{"formula": "HfZr2TiO8", "sg": "C2/m, no. 12", "case": "V_Zr× defect, calculated in a cell of 36 atoms", "xc": "HSE06", "computed widest gap near the Fermi level [eV]": 2.195, "computed gap between filled and empty levels [eV]": 2.124, "net spin moment of the cell [μB]": 4, "largest spin moment on one atom [μB]": 1.104}
{"formula": "Ag2GeSTe2", "sg": "Cmc2_1, no. 36", "case": "(100) face, 19.5 Å thin film", "xc": "LDA", "remark": "doubtful: it includes the strain energy of another functional's geometry", "surface energy [J/m2]": 0.22}
{"formula": "V3Ir", "sg": "Fm-3m, no. 225", "case": "(110) face, 8.4 Å thin film", "xc": "GGA-PBEsol", "density of states within about 0.2 eV of the Fermi level [states/eV per atom]": 0.892}
{"formula": "Y3RhAl3Sn2", "sg": "P-62m, no. 189", "case": "(10-10) face, 18.6 Å thin film", "xc": "r²SCAN", "density of states within about 0.2 eV of the Fermi level [states/eV per atom]": 0.350}
{"formula": "C15 TaV2", "sg": "Fd-3m", "case": "Li substituting for V, 1 in 16", "xc": "GGA-PBEsol", "density of states within about 0.4 eV of the Fermi level [states/eV per atom]": 1.067}
{"formula": "AgIn", "sg": "P6/mmm, no. 191", "case": "(10-10) face, 8.2 Å thin film", "xc": "r²SCAN", "remark": "doubtful", "density of states within about 0.2 eV of the Fermi level [states/eV per atom]": 0.324}
{"formula": "InAl4As4Sb", "sg": "R3m", "case": "(11-20) surface, 8.3 Å film", "xc": "SG4", "remark": "doubtful: it includes the strain energy of another functional's geometry", "surface energy [J/m2]": 0.62}
{"formula": "BeTlSbCl6", "sg": "P3, no. 143", "xc": "HSE06", "computed band gap [eV]": 4.75}
{"formula": "TiFeCoGa", "sg": "F-43m, no. 216", "case": "(110) face, 6.1 Å thin film", "xc": "PBEsol+DMFT", "largest lasting moment of a d shell in the paramagnet [μB]": 1.433, "largest instantaneous moment of a d shell [μB]": 2.173, "mass enhancement of the quasiparticles": 2.118}
{"formula": "hexagonal YGaO3", "sg": "P6_3cm, no. 185", "case": "Hf_Y defect (site 1 of 2), 1/6 substitution", "xc": "HSE06", "computed widest gap near the Fermi level [eV]": 4.167, "computed gap between filled and empty levels [eV]": 0.000}
{"formula": "TaS2", "sg": "R-3m, no. 166", "xc": "r2SCAN+D3(BJ)", "density of states within about 0.4 eV of the Fermi level [states/eV per atom]": 0.452}
{"formula": "RaGa2SiSe6", "sg": "P1, no. 1", "case": "V_Se× defect (site 2 of 6), calculated in a cell of 30 atoms", "xc": "HSEsol", "computed widest gap near the Fermi level [eV]": 2.948, "computed gap between filled and empty levels [eV]": 2.948}
{"formula": "In3Al2P5", "sg": "Cm", "xc": "HSEsol", "mean electron effective mass [m_e]": 0.33}
{"formula": "TaSn", "sg": "P2_13, no. 198", "case": "(001) face, 8.1 Å thin film", "xc": "HSE06", "remark": "doubtful: it includes the strain energy of another functional's geometry", "surface energy [J/m2]": 1.51}
{"formula": "Cd2ZnS2Se", "sg": "Cm, no. 8", "case": "Cd_Zn× defect (site 1 of 2), 24-atom cell, chemical potentials of the pure elements", "xc": "r²SCAN", "formation energy [eV]": 0.22}
{"formula": "Na3LiBe4Sb4", "sg": "I4mm", "xc": "HSE06", "volume [Å³/atom]": 20.9}
{"formula": "Sn2PtS6", "sg": "C2/m", "case": "sheet, 2 layers", "xc": "HSE12", "computed smallest direct gap [eV]": 2.992, "hole mass (harmonic mean over directions) [m_e]": 0.541}
{"formula": "KTlTe2", "sg": "I4/mcm, no. 140", "xc": "B3PW91", "volume [Å³/atom]": 36.5}
{"formula": "La3Fe2B2N3", "sg": "I4/mmm", "case": "(100) surface, 5.5 Å film", "xc": "r²SCAN", "net magnetic moment [μB/atom]": 0.44}
{"formula": "Ca2Rh3AlSi4", "sg": "P-4m2, no. 115", "case": "V_Si× defect (site 2 of 3), 30-atom cell, chemical potentials of the pure elements", "xc": "WC", "remark": "doubtful: it includes the strain energy of another functional's geometry", "formation energy [eV]": 1.87}
{"formula": "Ca3HfSn2N6", "sg": "C2/m, no. 12", "xc": "GGA-PBEsol", "mean electronic relative permittivity": 7.922, "long-wavelength refractive index (mean over directions)": 2.815}
{"formula": "CaSc4Zn5", "sg": "P4/mmm, no. 123", "case": "(110) face, 4.7 Å thin film", "xc": "PET-OMAD-S (machine-learned potential)", "surface energy [J/m2]": 1.14}
{"formula": "BaLa3Mg10Si6", "sg": "I4mm, no. 107", "xc": "MACE-MPA-0 (machine-learned potential)", "transverse speed of sound in a polycrystal [km/s]": 3.119, "elastic Debye temperature [K]": 359.2}
{"formula": "Ta2Mo3S5Se5", "sg": "P1, no. 1", "case": "Bi_Mo defect (next to 4 S and 2 Se), 1/6 substitution", "xc": "vdW-DF2", "remark": "doubtful: it includes the strain energy of another functional's geometry", "substitution energy [eV]": 4.08}